Calculated properties

Within DFT-r2SCAN, hexagonal Sc4C2BiS (P-6m2) is found to have a volume of 17.1 Å³ per atom.

Within DFT-r2SCAN, monoclinic CuScSe2 (P2/m) is found to have an electron mass (at 12° from [10−1]) of 0.30 m_e, an electron mass (at 8° from [101]) of 0.56 m_e and an electron mass (along b) of 0.78 m_e.

Hf2Ti2N3 (C2/m) was studied in DFT-r2SCAN, where its field gradient Vzz (Hf) equals 3.19 ×10²¹ V/m², its field gradient's asymmetry (Hf) equals 0.70, its quadrupole coupling size (Hf) equals 260 MHz, its highest NQR line (Hf) equals 52.9 MHz, its field gradient Vzz (Ti) equals -3.13 ×10²¹ V/m² and its field gradient's asymmetry (Ti) equals 0.51.

hexagonal Sc2BiP (P6_3/mmc) was studied in DFT-r2SCAN, where its elastic constant (C11) equals 113 GPa, its elastic constant (C12) equals 45.8 GPa, its elastic constant (C13) equals 71.6 GPa, its elastic constant (C33) equals 128 GPa and its elastic constant (C44) equals 66.5 GPa.

cubic Cu3As4O6F6 (I23) was studied in r2SCAN+U, where its largest spin moment within a sphere equals 0.78 μB.

cubic Ag3CrSe4 (P-43m) was studied in r2SCAN+rVV10, where its site moments (Ag) equals -0.07 μB, its site moments (Cr) equals 2.05 μB and its site moments (Se) equals -0.13 μB.

Within r2SCAN+U, monoclinic K2TlFeF6 (P2_1/c) is found to have a distance to the next valence band of its spin of 0.00 eV.

hexagonal La3RhAg2In3 (P-62m) was studied in DFT-r2SCAN, where its field gradient Vzz (Ag) equals 10.7 ×10²¹ V/m², its field gradient's asymmetry (Ag) equals 0.00, its field gradient Vzz (In) equals -6.05 ×10²¹ V/m², its field gradient's asymmetry (In) equals 0.63, its quadrupole coupling size (In) equals 113 MHz and its highest NQR line (In) equals 18.2 MHz.

TiNbVIr (F-43m) was studied in DFT-r2SCAN, where its mean Bader basin volume (Ti) equals 9.5 Å³, its mean Bader basin volume (Nb) equals 16.0 Å³, its mean Bader basin volume (V) equals 10.6 Å³ and its mean Bader basin volume (Ir) equals 23.6 Å³.

Within r2SCAN+rVV10, CsLi2(NH2)3 (Cmcm) is found to have a distance to the next valence band of 0.28 eV.

Within r2SCAN+U, monoclinic Pb3Cu3(PO4)4 (C2/c) is found to have an electrons per atom (filled shells, P 3p) of 1.1, a band centre from the valence band top (filled shells, P 3p) of -5.23 eV, an electrons per atom (filled shells, O 2p) of 5.0 and a band centre from the valence band top (filled shells, O 2p) of -3.10 eV.

Within DFT-r2SCAN, hexagonal Ti2PtGa3 (P6_3/mmc) is found to have a sizes of spin moments (with spin-orbit coupling, Ti) of 0.96 μB.

Within DFT-r2SCAN, MnNiRuSn (F-43m) is found to have an elastic constant (C11) of 234 GPa, an elastic constant (C12) of 149 GPa and an elastic constant (C44) of 103 GPa.

rhombohedral Li2BaIn2Sn2 (R-3m) was studied in DFT-r2SCAN, where its states at the Fermi level per eV per atom of its element (Ba 5d) equals 0.18, its states at the Fermi level per eV per atom of its element (In 5s) equals 0.053, its states at the Fermi level per eV per atom of its element (In 5p) equals 0.051, its states at the Fermi level per eV per atom of its element (Sn 5s) equals 0.023 and its states at the Fermi level per eV per atom of its element (Sn 5p) equals 0.091.

Within r2SCAN+U, PbFe(BO3)2 (R-3) is found to have an elastic constant (C15) of -11.6 GPa.

trigonal CsBiCdBr6 (P312) was studied in r2SCAN+rVV10, where its electron density of states mass equals 2.0 m_e, its effective density of conduction states at 300 K equals 7.3e+19 per cm³, its distance to the next conduction band equals 0.28 eV, its hole mass equals 26 m_e, its hole density of states mass equals 19 m_e and its effective density of valence states at 300 K equals 2e+21 per cm³.

Mg4Ag15Ga (P4/mmm) was studied in DFT-r2SCAN, where its interband ε2 (3 eV) equals 6.1 and its interband ε2 (5 eV) equals 3.4.

Within r2SCAN+U+rVV10, triclinic RbTl2MnI6 (P1) is found to have a mean Bader basin volume (Rb) of 30.4 Å³, a mean Bader basin volume (Tl) of 31.4 Å³, a mean Bader basin volume (Mn) of 15.2 Å³ and a mean Bader basin volume (I) of 50.4 Å³.

Within DFT-r2SCAN, rhombohedral BaCa2(AsO4)2 (R-3) is found to have a bulk over shear modulus of 2.35, a longitudinal sound speed of 5.43 km/s, a transverse sound speed of 2.83 km/s, a mean sound speed of 3.17 km/s, a Debye temperature of 396 K and a minimum lattice thermal conductivity of 1.1 W/(m K).

orthorhombic Y2Cu5Zn5 (Pmmm) was studied in DFT-r2SCAN, where its colour CIELAB (L*) equals 83, its colour CIELAB (a*) equals 0.00, its colour CIELAB (b*) equals 19 and its colour CIELAB (C*) equals 19.

Within r2SCAN shifted to the HSE06 gap, palmierite-type potassium strontium sulfate is found to have an onset of direct absorption at 1 per μm of 8.53 eV, a computed onset above band gap of 0.61 eV, an onset of direct absorption at 10 per μm of 9.43 eV, a direct absorption at 589 nm of 0.00 per μm and an efficiency of an ideal solar cell 0.5 μm thick by direct absorption of 0.0 %.

monoclinic BaSeF (C2/m) was studied in r2SCAN+rVV10, where its nearest neighbours (Se–Se) equals 2.37 Å and its nearest neighbours (Ba–F) equals 2.66 Å.

rhombohedral NaSc2PaO6 (R3) was studied in DFT-r2SCAN, where its hole mass (in the ab plane) equals 3.5 m_e and its hole mass (along c) equals 6.7 m_e.

Within DFT-r2SCAN, tetragonal V5Cr4Ga (P4/mmm) is found to have an electrons per atom (filled shells, Ga 4p) of 2.6 and a band centre from the Fermi level (filled shells, Ga 4p) of -3.31 eV.

orthorhombic Ca3CuZn2 (Pnma) was studied in DFT-r2SCAN, where its formation energy equals -0.20 eV per atom.

Within DFT-r2SCAN, orthorhombic Sr5ZnIn2 (Pbam) is found to have a formation energy of -0.33 eV per atom.

monoclinic Rb4AuI2Br (P2/m) was studied in r2SCAN+rVV10, where its electrons per atom (filled shells, Rb 4p) equals 6.0, its band centre from the valence band top (filled shells, Rb 4p) equals -9.70 eV, its electrons per atom (filled shells, Au 5d) equals 10, its band centre from the valence band top (filled shells, Au 5d) equals -0.98 eV, its electrons per atom (filled shells, I 5p) equals 5.7 and its band centre from the valence band top (filled shells, I 5p) equals -0.78 eV.

Within DFT-HSE06, CsMo6Te7 (R-3) is found to have a computed band gap with spin-orbit coupling of 0.00 eV.

orthorhombic sodium barium orthovanadate (Cmcm) was studied in DFT-r2SCAN, where its hole mass (along a) equals 1.7 m_e, its hole mass (along b) equals 2.9 m_e and its hole mass (along c) equals 4.0 m_e.

Be2Cm2GeO7 (P-421m) was studied in DFT-r2SCAN, where its electrons per atom (filled shells, Ge 4p) equals 1.0, its band centre from the valence band top (filled shells, Ge 4p) equals -5.19 eV, its electrons per atom (filled shells, O 2p) equals 4.9 and its band centre from the valence band top (filled shells, O 2p) equals -3.07 eV.

rhombohedral TlYO3 (R-3) was studied in DFT-r2SCAN, where its energy above hull equals 52 meV/atom, its cohesive energy equals 5.22 eV/atom, its density equals 7.83 g/cm³ and its formation energy with spin-orbit coupling equals -2.256 eV/atom.

tetragonal ordered Pt3In0.5Ga0.5 (P4/mmm) was studied in DFT-r2SCAN, where its reflectance (450 nm) equals 63 %, its reflectance (550 nm) equals 65 %, its reflectance (633 nm) equals 62 % and its reflectance (650 nm) equals 61 %.